Simulation summary

Ta6NbMo (Cmmm) | DFT-r2SCAN | elastic constant C44: 64.7 GPa | elastic constant C55: 63.3 GPa | elastic constant C66: 56.8 GPa
La4RhCu3 (Pmm2) | DFT-r2SCAN | elastic constant C44: 19.2 GPa | elastic constant C55: 7.4 GPa | elastic constant C66: 8.4 GPa